DFT results

CH$_3$CCCCH$_2$* on Mo(110); RPBE//rev-vdW-DF2 (remark: the same calculation in rev-vdW-DF2 missed its lab check); E$_f$ (vs. CH$_4$(g), H$_2$(g)) 5.19 eV
AlI$_4$ adsorbed on the Al-terminated Al$_3$Ta(110) surface; RPBE//rev-vdW-DF2 (remark: the same calculation in rev-vdW-DF2 missed its lab check; a bond is so stretched that an adsorbate may be little more than its pieces; some starts fell apart, so it may be short-lived); formation energy w.r.t. Al(s) + HI(g) + H$_2$(g) -4.77 eV
adsorbed cyclic C(CH$_2$CH$_3$)(SiCl$_2$)CHCHCHCH on the NiSi(111) surface exposing both Ni and Si; rev-vdW-DF2 (remark: this method missed its lab check); E$_{form}$ using CH$_4$, SiH$_4$, HCl and H$_2$ gases as references 3.18 eV
Ni(Me-amd) adsorbed on Al/Ni-terminated NiAl(110) precovered with 5.3 Al(CH3) per nm², 0.94 nm² cell, Me-amd: N,N'-dimethylacetamidinate; optB88-vdW//rev-vdW-DF2 (remark: the same calculation in rev-vdW-DF2 missed its lab check on clean surfaces; an adsorbed state may be short-lived); energy of formation from Ni(s), CH$_4$(g), NH$_3$(g) and H$_2$(g) 4.05 eV; ΔΔE_ads vs. clean surface (positive = weaker binding) 0.38 eV
H_i close to the Si(001)–Si$_4$O$_5$N$_2$ boundary, 0.5 Å into the amorphous Si4O5N2 from interface 1, bonded to 1 Si at charge +1, bonded to 1 Si at charge -1, Fermi level at the VBM of Si, against H2 molecules; r²SCAN (remark: one site in one model; includes a wider rearrangement of the stack; not converged with the cell's size; not checked against measurements); ΔE$_f$, charge state -1 0.62 eV
CH$_2$CH$_2$CH$_2$C* on Ru(0001); r2SCAN+rVV10//rev-vdW-DF2 (remark: the same calculation in rev-vdW-DF2 missed its lab check); E$_f$ (vs. CH$_4$(g), H$_2$(g)) 2.40 eV
SiI3 adsorbed on Si-terminated tetragonal MoSi2(112) precovered with 7.3 Si per nm², 1.24 nm² cell; RPBE//rev-vdW-DF2 (remark: the same calculation in rev-vdW-DF2 missed its lab check on clean surfaces; the surface itself rearranges; the layer rearranges into a lower form than its reference; the search may have missed a lower arrangement of the layer); E$_{form}$ (ref. HI(g), SiH$_4$(g), H$_2$(g)) -2.06 eV; ΔΔE_ads vs. clean surface (positive = weaker binding) 0.34 eV
indium on the aluminum site near the interface of a-Al$_2$O$_3$ on a-InGaZn$_4$O$_7$, 5.3 Å into the amorphous Al2O3 from interface 1, at a site bonded to 4 O, Fermi level at the VBM of amorphous InGaZn4O7, against tetragonal In and fcc Al; HSE06 (remark: one site in one model; a hybrid's energy for a metal is a doubtful reference; not checked against measurements); ΔE$_f$, charge state 0 4.36 eV